Calculated properties

At the PBEsol level, the band of the rock of CH3 bonded to C (the lower in wavenumber of 2 such; 2 modes per cell) at the reacting site after the step Si-H* + Hf(MeCp)2Me(OMe) → Si-Hf(MeCp)2(OMe)* + CH4 on Si(100)-(2×1), with one H on each dimer atom (1.2 nm² cell) (remark: not checked against measurements; the product may have lower forms) shows an out-of-plane IR intensity per cell of 0.2 km/mol.
According to PBEsol, the band of the antisymmetric N-H stretch of hydrogen-bonded NH2 bonded to Si (one mode per cell) at the reacting site before the step N-H* + HfCl4 → N-HfCl3* + HCl on amorphous Si3N4 at surface coverages of 4.3 nm⁻² for NH2 and 4.3 nm⁻² for NH (1.2 nm² supercell) (remark: not checked against measurements; one small patch, and a learned potential made the glass; rough, from few k-points) has a sum of the two in-plane components of the infrared intensity per cell of 94 km/mol.
At the PBEsol level, the band of the O-H stretch of OH bonded to Ga (one mode per cell) at the reacting site before the step O-SiH3* + H2O → O-SiH2(OH)* + H2 (earlier: SiH3(NiPr2) binds at O-H and loses NiPr2 as HNiPr2) on amorphous InGaZnO4 with 6.9 OH per nm² (1.2 nm² cell) (remark: not checked against measurements; one small patch, and a learned potential made the glass; rough, from few k-points) shows a sum of the two in-plane components of the infrared intensity per cell of 41 km/mol.
At the r2SCAN+rVV10 level, the band of the O-H stretch of hydrogen-bonded OH bonded to Si (one mode per cell) at the reacting site before the step O-HfCl3* + N2H4 → O-HfCl2(NHNH2)* + HCl (earlier: HfCl4 binds at O-H and loses Cl as HCl) on low-cristobalite SiO2(101) (single-silanol coverage: 4.9 nm⁻²) (1.6 nm² supercell) (remark: not checked against measurements) shows an out-of-plane IR intensity per cell of 110 km/mol.